DFT results

A (11-20) slab of CoFe [P-6m2] (3.6 Å thick layer) was studied in DFT-PBE (remark: doubtful: it includes the strain energy of another functional's geometry), where its surface energy per unit area equals 2.95 J/m^2.
A (1 0 0) slab of CaFeCoP2 [I-4m2] (3.8 Å thick layer) was studied in DFT-PBE (remark: doubtful), where its surface energy per unit area equals 1.58 J/m^2.
Within DFT (r2SCAN), a (0 1 0) slab of HZO (HfZrO4) [Pmmn] (3.6 Å thick layer) is found to have a surface energy per unit area of 1.08 J/m^2.
Within DFT-PBEsol, the (010) surface of SrGa2Al2 [Imm2] (8.9 Å film) is found to have a surface energy per unit area of 0.84 J/m^2.
Within DFT (r2SCAN), a (11-20) slab of Cd2SSe [R-3m] (5.9 Å thick layer) (remark: doubtful: it includes the strain energy of another functional's geometry) is found to have a surface energy per unit area of 0.80 J/m^2.
A (1 1 0) slab of zinc blende ZnTe (6.6 Å thick layer) was studied in DFT-PBE, where its surface energy per unit area equals 0.26 J/m^2. Experiment gives it a surface energy of 0.56 J/m² ((110) face, fracture energy, fracture experiments).
The (100) surface of TaNbC2 [C2/m] (22.4 Å film) was studied in DFT-PBE, where its surface energy per unit area equals 1.50 J/m^2.
A (11-20) slab of HgZnSSe [P3m1] (8.0 Å thick layer) was studied in DFT-PBEsol, where its surface energy per unit area equals 0.15 J/m^2.
A (0 1 0) slab of γ-yttrium disilicate (10.8 Å thick layer) was studied in DFT-PBEsol, where its surface energy per unit area equals 1.08 J/m^2.
Within DFT-PBEsol, the (10-10) surface of ZrN [P63/mmc] (8.2 Å film) is found to have a surface energy per unit area of 2.37 J/m^2.
A (0 0 1) slab of rock salt lithium fluoride (10.0 Å thick layer) was studied in PBE+D3(BJ) (remark: doubtful: it includes the strain energy of another functional's geometry), where its surface energy per unit area equals 0.60 J/m^2. Measurements on LiF (Fm-3m) find a surface energy of 0.34 J/m² (experimental).
Within DFT-PBEsol, a (1 0 0) slab of SnPb2CGe2 [I-4m2] (4.2 Å thick layer) is found to have a surface energy per unit area of 0.54 J/m^2.
Within DFT-PBEsol, a (1 1 0) slab of Ru2Pt [C2/m] (5.2 Å thick layer) is found to have a surface energy per unit area of 3.05 J/m^2.
Within DFT-PBEsol, a (11-20) slab of HCdOCl [P63mc] (5.5 Å thick layer) is found to have a surface energy per unit area of 0.44 J/m^2.
A (0 1 0) slab of C54 titanium disilicide (4.1 Å thick layer) was studied in DFT-PBEsol, where its surface energy per unit area equals 2.19 J/m^2.
The (0001) surface of Sr3CrN3 [P63/m] (7.9 Å film) was studied in DFT-PBE (remark: doubtful), where its surface energy per unit area equals 0.65 J/m^2.
Within DFT-PBE, a (10-10) slab of AuCu3Sn4 [P-3m1] (11.0 Å thick layer) is found to have a surface energy per unit area of 0.68 J/m^2.
Within DFT (r2SCAN), a (0 0 1) slab of MoSi2-type AlAu2 [I4/mmm] (13.1 Å thick layer) (remark: doubtful: it includes the strain energy of another functional's geometry) is found to have a surface energy per unit area of 1.32 J/m^2.
A (0 1 0) slab of Pb3Se2Te [C2/m] (13.4 Å thick layer) was studied in DFT (r2SCAN) (remark: doubtful: it includes the strain energy of another functional's geometry), where its surface energy per unit area equals 0.33 J/m^2.
A (1 0 1) slab of La2Cu2In [P4/mbm] (3.5 Å thick layer) was studied in DFT-PBE, where its surface energy per unit area equals 0.97 J/m^2.
A (11-20) slab of SnGe2SSe2 [P3m1] (4.0 Å thick layer) was studied in PET-OMAD-S (machine-learned potential), where its surface energy per unit area equals 0.25 J/m^2.
Within DFT-PBE, a (1 0 0) slab of lithium metagermanate (Li2GeO3) [Cmc21] (4.8 Å thick layer) is found to have a surface energy per unit area of 0.55 J/m^2.
A (1 1 0) slab of alpha-iron (9.9 Å thick layer) was studied in DFT (r2SCAN), where its surface energy per unit area equals 2.52 J/m^2. Experiment gives Fe (Im-3m) a mean surface energy of 2.1 J/m² (generally measured just below the melting point).
Within DFT-PBEsol, a (0 1 0) slab of Ti2CSi [Pmc21] (14.1 Å thick layer) is found to have a surface energy per unit area of 2.38 J/m^2.
A (0 1 0) slab of TaNbP2 [Pc] (14.1 Å thick layer) was studied in PET-MAD-S 1.6 (machine-learned potential), where its surface energy per unit area equals 2.29 J/m^2.
A (11-20) slab of Co2Ni3Cu2 [R3m] (6.2 Å thick layer) was studied in DFT-PBE, where its surface energy per unit area equals 2.10 J/m^2.
The (110) surface of zinc-blende ScN [F-43m] (10.3 Å film) was studied in PET-OMat-S (machine-learned potential), where its surface energy per unit area equals 1.51 J/m^2.
Within DFT-PBE, a (1 0 0) slab of YSc2In3N6 [C2/m] (13.9 Å thick layer) (remark: doubtful: it includes the strain energy of another functional's geometry) is found to have a surface energy per unit area of 0.98 J/m^2.
Within DFT-PBEsol, the (11-20) surface of MgZnSe2 [P3m1] (6.1 Å film) is found to have a surface energy per unit area of 0.43 J/m^2.
Within MACE-MPA-0 (machine-learned potential), the (10-10) surface of wurtzite CdS [P63mc] (3.6 Å film) is found to have a surface energy per unit area of 0.23 J/m^2.
A (0 1 0) slab of TiSiN2O [Cc] (8.7 Å thick layer) was studied in SevenNet-l3i5 (machine-learned potential), where its surface energy per unit area equals 1.45 J/m^2.
Within DFT-PBEsol, a (10-10) slab of SiGe5C6 [P31m] (14.3 Å thick layer) is found to have a surface energy per unit area of 1.03 J/m^2.